Simulation summary

## SrWN3 (space group P1), neutral V_W
r²SCAN+rVV10 results
change in net spin moment caused by a single vacancy: 0.00 μB